Crystal & Space group & Theory & Result \\
\hline
B7P2N3Sb2 & R3m & DFT-r2SCAN & formation energy 0.3 eV/atom \\
cubic BiCdCaNa & F-43m, no. 216 & HSEsol & calculated band-gap energy 0.3 eV \\